Simulation summary

1. monoclinic TlLa(CO3)2 (space group C2/c): G0W0 from r²SCAN (with r²SCAN's spin-orbit coupling added) calculated G0W0+SOC direct band gap 7.10 eV, calculated offset of the smallest direct gap above the band gap in G0W0 with SOC 0.11 eV
2. orthorhombic BiGaS3 (space group Ama2): G0W0 from r²SCAN (with r²SCAN's spin-orbit coupling added) calculated G0W0+SOC direct band gap 2.39 eV, calculated offset of the smallest direct gap above the band gap in G0W0 with SOC 0.14 eV
3. tetragonal ZnBe3Te4 (space group I-42m): G0W0 from r²SCAN (with r²SCAN's spin-orbit coupling added) calculated G0W0+SOC direct band gap 2.89 eV, calculated offset of the smallest direct gap above the band gap in G0W0 with SOC 0.00 eV
4. trigonal Ba5Ta4O15 (space group P-3m1): G0W0 from r²SCAN (with r²SCAN's spin-orbit coupling added) calculated G0W0+SOC direct band gap 5.00 eV, calculated offset of the smallest direct gap above the band gap in G0W0 with SOC 0.01 eV
5. orthorhombic Sr5Ge2N6 (space group P2_12_12_1): G0W0 from r²SCAN (with r²SCAN's spin-orbit coupling added) calculated G0W0+SOC direct band gap 2.98 eV, calculated offset of the smallest direct gap above the band gap in G0W0 with SOC 0.03 eV
6. triclinic Lu2ZrO5 (space group P1): G0W0 from r²SCAN (with r²SCAN's spin-orbit coupling added) calculated G0W0+SOC direct band gap 5.33 eV, calculated offset of the smallest direct gap above the band gap in G0W0 with SOC 0.00 eV
7. tetragonal PbTiO3 (space group P4mm): G0W0 from r²SCAN (with r²SCAN's spin-orbit coupling added) calculated G0W0+SOC direct band gap 4.02 eV, calculated offset of the smallest direct gap above the band gap in G0W0 with SOC 0.54 eV
8. tetragonal Ag2BeGeSe4 (space group I-4): G0W0 from r²SCAN (with r²SCAN's spin-orbit coupling added) calculated G0W0+SOC direct band gap 1.79 eV, calculated offset of the smallest direct gap above the band gap in G0W0 with SOC 0.00 eV
9. cubic Hg3BeTe4 (space group P-43m): G0W0 from r²SCAN (with r²SCAN's spin-orbit coupling added) calculated G0W0+SOC direct band gap 0.71 eV, calculated offset of the smallest direct gap above the band gap in G0W0 with SOC 0.00 eV
10. chalcopyrite BeSiAs2 (space group I-42d): G0W0 from r²SCAN (with r²SCAN's spin-orbit coupling added) calculated G0W0+SOC direct band gap 1.86 eV, calculated offset of the smallest direct gap above the band gap in G0W0 with SOC 0.04 eV
11. trigonal AlGeO3 (space group P-31m): G0W0 from r²SCAN (with r²SCAN's spin-orbit coupling added) calculated G0W0+SOC direct band gap 6.18 eV, calculated offset of the smallest direct gap above the band gap in G0W0 with SOC 0.00 eV
12. monoclinic LiSiF5 (space group C2/c): G0W0 from r²SCAN calculated G0W0+SOC direct band gap 13.58 eV, calculated offset of the smallest direct gap above the band gap in G0W0 with SOC 0.00 eV